rigid-ion Morse (force field) gives cubic Zn6GeO8 [Fm-3m] a Voigt-Reuss-Hill Poisson ratio ν_VRH of 0.257, a polycrystalline longitudinal elastic wave velocity v_l of 6.537 km s⁻¹, a polycrystalline shear wave velocity of 3.739 km s⁻¹ and a Debye temperature derived from elastic moduli of 580.0 K.

r²SCAN+D3(BJ) gives orthorhombic Al2Se3 [Cmc21] (remark: doubtful) a Voigt-Reuss-Hill Poisson ratio ν_VRH of 0.265.

DFT-PBEsol gives BaCuSi [P213] a Voigt-Reuss-Hill Poisson ratio ν_VRH of 0.312, a polycrystalline longitudinal elastic wave velocity v_l of 4.069 km s⁻¹, a polycrystalline shear wave velocity of 2.128 km s⁻¹ and a Debye temperature derived from elastic moduli of 248.5 K.

rev-vdW-DF2 predicts that monoclinic S [C2/c] (remark: doubtful) has a Voigt-Reuss-Hill Poisson ratio ν_VRH of 0.229. In the lab, S (amorphous, glassy) shows a Poisson's ratio of 0.379 (273 K).

DFT-PBEsol predicts that cubic YRhZn4 [F-43m] has a Voigt-Reuss-Hill Poisson ratio ν_VRH of 0.274, a polycrystalline longitudinal elastic wave velocity v_l of 5.051 km s⁻¹, a polycrystalline shear wave velocity of 2.817 km s⁻¹ and a Debye temperature derived from elastic moduli of 377.5 K.

DFT-PBEsol gives cubic Mo3As [Pm-3n] a Voigt-Reuss-Hill Poisson ratio ν_VRH of 0.329, a polycrystalline longitudinal elastic wave velocity v_l of 6.133 km s⁻¹, a polycrystalline shear wave velocity of 3.098 km s⁻¹ and a Debye temperature derived from elastic moduli of 421.2 K.

DFT-PBEsol gives orthorhombic GdCoPbSi2 [Fmm2] a Voigt-Reuss-Hill Poisson ratio ν_VRH of 0.321, a polycrystalline longitudinal elastic wave velocity v_l of 4.284 km s⁻¹, a polycrystalline shear wave velocity of 2.201 km s⁻¹ and a Debye temperature derived from elastic moduli of 278.1 K.

DFT-PBEsol predicts that cubic BaAuGa [P213] has a Voigt-Reuss-Hill Poisson ratio ν_VRH of 0.362, a polycrystalline longitudinal elastic wave velocity v_l of 3.005 km s⁻¹, a polycrystalline shear wave velocity of 1.399 km s⁻¹ and a Debye temperature derived from elastic moduli of 155.6 K.

DFT-PBEsol predicts that tetragonal TaV3Cr2Co2 [I4mm] has a Voigt-Reuss-Hill Poisson ratio ν_VRH of 0.359, a polycrystalline longitudinal elastic wave velocity v_l of 5.871 km s⁻¹, a polycrystalline shear wave velocity of 2.751 km s⁻¹ and a Debye temperature derived from elastic moduli of 399.0 K.

BEEF-vdW gives CsRbNb2N4 [F-43m] a Voigt-Reuss-Hill Poisson ratio ν_VRH of 0.356, a polycrystalline longitudinal elastic wave velocity v_l of 5.595 km s⁻¹, a polycrystalline shear wave velocity of 2.647 km s⁻¹ and a Debye temperature derived from elastic moduli of 315.3 K.

DFT-PBEsol gives Mn3FeB3C [Pm] a Voigt-Reuss-Hill Poisson ratio ν_VRH of 0.284, a polycrystalline longitudinal elastic wave velocity v_l of 8.597 km s⁻¹, a polycrystalline shear wave velocity of 4.725 km s⁻¹ and a Debye temperature derived from elastic moduli of 789.5 K.

MACE-MPA-0 (machine-learned potential) gives cubic TiIr2 [Fd-3m] a Voigt-Reuss-Hill Poisson ratio ν_VRH of 0.332, a polycrystalline longitudinal elastic wave velocity v_l of 4.764 km s⁻¹, a polycrystalline shear wave velocity of 2.389 km s⁻¹ and a Debye temperature derived from elastic moduli of 316.7 K.

DFT-r2SCAN gives monoclinic FeCoPt3Ni4 [Cm] a Voigt-Reuss-Hill Poisson ratio ν_VRH of 0.317, a polycrystalline longitudinal elastic wave velocity v_l of 5.008 km s⁻¹, a polycrystalline shear wave velocity of 2.594 km s⁻¹ and a Debye temperature derived from elastic moduli of 372.5 K.

DFT-PBEsol predicts that beta-cristobalite SiO2 [I-42d] (remark: doubtful: two programs disagree under PBEsol) has a Voigt-Reuss-Hill Poisson ratio ν_VRH of 0.043. Experiment gives SiO2 (amorphous, vitreous) a Poisson's ratio of 0.17 (298 K).

SevenNet-0 (machine-learned potential) gives MgCr5Se8 [F-43m] a Voigt-Reuss-Hill Poisson ratio ν_VRH of 0.358, a polycrystalline longitudinal elastic wave velocity v_l of 4.308 km s⁻¹, a polycrystalline shear wave velocity of 2.029 km s⁻¹ and a Debye temperature derived from elastic moduli of 242.8 K.

DFT-PBEsol gives MgScCu4 [F-43m] a Voigt-Reuss-Hill Poisson ratio ν_VRH of 0.286.

DFT-PBEsol predicts that L12 Fe3Ni [Pm-3m] has a Voigt-Reuss-Hill Poisson ratio ν_VRH of 0.255, a polycrystalline longitudinal elastic wave velocity v_l of 5.681 km s⁻¹, a polycrystalline shear wave velocity of 3.257 km s⁻¹ and a Debye temperature derived from elastic moduli of 491.0 K.

DFT-r2SCAN predicts that cubic Ba3MgO [Pm-3m] has a Voigt-Reuss-Hill Poisson ratio ν_VRH of 0.314, a polycrystalline longitudinal elastic wave velocity v_l of 3.225 km s⁻¹, a polycrystalline shear wave velocity of 1.680 km s⁻¹ and a Debye temperature derived from elastic moduli of 171.0 K.

DFT-r2SCAN gives tetragonal CdCoO2 [P4/mmm] a Voigt-Reuss-Hill Poisson ratio ν_VRH of 0.333, a polycrystalline longitudinal elastic wave velocity v_l of 5.801 km s⁻¹, a polycrystalline shear wave velocity of 2.903 km s⁻¹ and a Debye temperature derived from elastic moduli of 428.2 K.

DFT-r2SCAN gives orthorhombic RuCu6Ni2 [Immm] a Voigt-Reuss-Hill Poisson ratio ν_VRH of 0.349, a polycrystalline longitudinal elastic wave velocity v_l of 5.258 km s⁻¹, a polycrystalline shear wave velocity of 2.529 km s⁻¹ and a Debye temperature derived from elastic moduli of 374.1 K.

DFT-PBEsol predicts that cubic Ca4H7F [P-43m] has a Voigt-Reuss-Hill Poisson ratio ν_VRH of 0.225, a polycrystalline longitudinal elastic wave velocity v_l of 6.953 km s⁻¹, a polycrystalline shear wave velocity of 4.143 km s⁻¹ and a Debye temperature derived from elastic moduli of 581.1 K.

DFT-PBEsol predicts that cubic LaSm3N4 [Pm-3m] has a Voigt-Reuss-Hill Poisson ratio ν_VRH of 0.257, a polycrystalline longitudinal elastic wave velocity v_l of 5.306 km s⁻¹, a polycrystalline shear wave velocity of 3.035 km s⁻¹ and a Debye temperature derived from elastic moduli of 397.6 K.

DFT-PBEsol predicts that cubic Ca6TaO8 [Fm-3m] has a Voigt-Reuss-Hill Poisson ratio ν_VRH of 0.228.

DFT-PBEsol gives BaAgSn [P213] a Voigt-Reuss-Hill Poisson ratio ν_VRH of 0.392, a polycrystalline longitudinal elastic wave velocity v_l of 2.936 km s⁻¹, a polycrystalline shear wave velocity of 1.239 km s⁻¹ and a Debye temperature derived from elastic moduli of 131.6 K.